At the GFN1-xTB (tight binding) level, Ga8SbAs7 [Fmm2] (close pair) shows a pairwise interaction energy ΔE_int (positive = repulsive) of -0.008 eV. At the PET-OMat-S+D3(BJ) (machine-learned potential) level, Bi2V2O7Cl [P1] (close pair) shows a pairwise interaction energy ΔE_int (positive = repulsive) of -0.146 eV. At the r2SCAN+SOC level, Nb2W2Al11Zn [Immm] (middle pair) (remark: doubtful: it includes the strain energy of another functional's geometry) shows a pairwise interaction energy ΔE_int (positive = repulsive) of 0.130 eV. At the PET-OMat-S+D3(BJ) (machine-learned potential) level, Nb8As5P2Se [P1] (close pair) shows a pairwise interaction energy ΔE_int (positive = repulsive) of 0.090 eV. According to DFT-LDA, Y4Sc2In2SN7 [Cm] (close pair) (remark: doubtful: it includes the strain energy of another functional's geometry) has a pairwise interaction energy ΔE_int (positive = repulsive) of -0.617 eV. At the DFT (PBEsol) level, Y2TaNbO7N [P1] (close pair) shows a pairwise interaction energy ΔE_int (positive = repulsive) of -1.988 eV. At the DFT (PBEsol) level, Ge15P [R-3m] (close pair) (remark: doubtful) shows a pairwise interaction energy ΔE_int (positive = repulsive) of -0.050 eV. According to CHGNet 0.3.0 (machine-learned potential), Ge11AsSi4 [Cm] (close pair) has a pairwise interaction energy ΔE_int (positive = repulsive) of -0.019 eV.